Computed values

| formula | symmetry | method | result |
|---|---|---|---|
| K4Ba2Sb2O | No. 139 | r²SCAN | calculated Eg^dir 1.41 eV; bandgap calculated with spin–orbit coupling (SOC) 1.27 eV |
| SrB2S4 | No. 9 | HSE | calculated Eg^dir 3.55 eV |
| Na2AlRhO4 | No. 12 | HSE | calculated Eg^dir 3.70 eV |
| Ca(SCN)2 | C2/m | HSE | calculated Eg^dir 4.12 eV |